First-principles data

When orthorhombic chlorogermane (GeH3Cl) [Cmc21, No. 36] is calculated with the Bethe-Salpeter equation (on r2SCAN's bands), the BSE-calculated electron–hole binding energy of the lowest-lying spin-singlet exciton is 1.513 eV, the singlet–triplet energy gap ΔE_ST is 501.5 meV, the oscillator strength of the first bright exciton along its strongest polarization direction is 2.28 per nm³, the total oscillator strength of the first bright excitonic transition is 0.76 per nm³, the offset above S_1 of the lowest singlet exciton that is not optically dark is 0.000 meV and the E(first bright exciton) − E(S_1) is 0.000 meV.

When orthorhombic hafnium oxide (HfO2) [Pca21, No. 29] is calculated with the Bethe-Salpeter equation (on r2SCAN's bands), the BSE-calculated electron–hole binding energy of the lowest-lying spin-singlet exciton is 0.721 eV, the singlet–triplet energy gap ΔE_ST is 55.8 meV, the oscillator strength of the first bright exciton along its strongest polarization direction is 1.7 per nm³, the total oscillator strength of the first bright excitonic transition is 0.58 per nm³, the offset above S_1 of the lowest singlet exciton that is not optically dark is 10 meV and the E(first bright exciton) − E(S_1) is 10 meV.

We ran the Bethe-Salpeter equation (on r2SCAN's bands) on cubic BiCs3O3 [P213, No. 198] and found that its BSE-calculated electron–hole binding energy of the lowest-lying spin-singlet exciton is 1.233 eV, its singlet–triplet energy gap ΔE_ST is 571.1 meV, its offset above S_1 of the lowest singlet exciton that is not optically dark is 6 meV and its E(first bright exciton) − E(S_1) is 6 meV.

We ran the Bethe-Salpeter equation (on r2SCAN's bands) on monoclinic Sr3Li4Si2N6 [C2/m, No. 12] (gap: HSE06) and found that its BSE-calculated electron–hole binding energy of the lowest-lying spin-singlet exciton is 0.345 eV, its E(first bright exciton) − E(S_1) is 0.000 meV, its offset above S_1 of the lowest singlet exciton that is not optically dark is 0.000 meV, its total oscillator strength of the first bright excitonic transition is 0.61 per nm³, its oscillator strength of the first bright exciton along its strongest polarization direction is 1.8 per nm³ and its singlet–triplet energy gap ΔE_ST is 24.9 meV.

We ran the Bethe-Salpeter equation (on r2SCAN's bands) on hexagonal ScK3Si2O7 [P63/mmc, No. 194] and found that its BSE-calculated electron–hole binding energy of the lowest-lying spin-singlet exciton is 0.804 eV, its E(first bright exciton) − E(S_1) is 382 meV, its offset above S_1 of the lowest singlet exciton that is not optically dark is 382 meV, its total oscillator strength of the first bright excitonic transition is 0.15 per nm³ and its oscillator strength of the first bright exciton along its strongest polarization direction is 0.2 per nm³.

When ZrGeO4 [I41/a] is calculated with the Bethe-Salpeter equation (on r2SCAN's bands), the BSE-calculated electron–hole binding energy of the lowest-lying spin-singlet exciton is 0.701 eV, the singlet–triplet energy gap ΔE_ST is 91.2 meV, the oscillator strength of the first bright exciton along its strongest polarization direction is 2.5 per nm³, the total oscillator strength of the first bright excitonic transition is 1.693 per nm³, the offset above S_1 of the lowest singlet exciton that is not optically dark is 0.000 meV and the E(first bright exciton) − E(S_1) is 0.000 meV.

When triclinic In2Sc4O9 [P-1, No. 2] (gap: G0W0) is calculated with the Bethe-Salpeter equation (on r2SCAN's bands), the BSE-calculated electron–hole binding energy of the lowest-lying spin-singlet exciton is 0.393 eV, the E(first bright exciton) − E(S_1) is 78 meV, the offset above S_1 of the lowest singlet exciton that is not optically dark is 78 meV, the total oscillator strength of the first bright excitonic transition is 0.264 per nm³, the oscillator strength of the first bright exciton along its strongest polarization direction is 0.8 per nm³ and the singlet–triplet energy gap ΔE_ST is 57.9 meV.

When BaZnCl4 [Pbcn] is calculated with the Bethe-Salpeter equation (on r2SCAN's bands), the BSE-calculated electron–hole binding energy of the lowest-lying spin-singlet exciton is 1.031 eV, the singlet–triplet energy gap ΔE_ST is 357.3 meV, the offset above S_1 of the lowest singlet exciton that is not optically dark is 0.000 meV and the E(first bright exciton) − E(S_1) is 0.000 meV.

We ran the Bethe-Salpeter equation (on r2SCAN's bands) on trigonal Nb4Sr5O15 [P-3c1, No. 165] and found that its BSE-calculated electron–hole binding energy of the lowest-lying spin-singlet exciton is 0.790 eV, its singlet–triplet energy gap ΔE_ST is 161.8 meV, its oscillator strength of the first bright exciton along its strongest polarization direction is 0.3 per nm³, its total oscillator strength of the first bright excitonic transition is 0.18 per nm³, its offset above S_1 of the lowest singlet exciton that is not optically dark is 112 meV and its E(first bright exciton) − E(S_1) is 112 meV.

We ran the Bethe-Salpeter equation (on r2SCAN's bands) on CeCd(PO4)2 [I-4m2] and found that its BSE-calculated electron–hole binding energy of the lowest-lying spin-singlet exciton is 1.095 eV, its singlet–triplet energy gap ΔE_ST is 100.1 meV, its oscillator strength of the first bright exciton along its strongest polarization direction is 0.5 per nm³, its total oscillator strength of the first bright excitonic transition is 0.15 per nm³, its offset above S_1 of the lowest singlet exciton that is not optically dark is 0.000 meV and its E(first bright exciton) − E(S_1) is 0.000 meV.

When monoclinic strontium dialuminate (SrAl4O7) [C2/c, No. 15] is calculated with the Bethe-Salpeter equation (on r2SCAN's bands), the BSE-calculated electron–hole binding energy of the lowest-lying spin-singlet exciton is 0.732 eV, the oscillator strength of the first bright exciton along its strongest polarization direction is 1.0 per nm³, the total oscillator strength of the first bright excitonic transition is 0.34 per nm³, the offset above S_1 of the lowest singlet exciton that is not optically dark is 0.000 meV and the E(first bright exciton) − E(S_1) is 0.000 meV.

When RbSmSe4 [P4/nbm] is calculated with the Bethe-Salpeter equation (on r2SCAN's bands), the BSE-calculated electron–hole binding energy of the lowest-lying spin-singlet exciton is 0.206 eV and the offset above S_1 of the lowest singlet exciton that is not optically dark is 11 meV.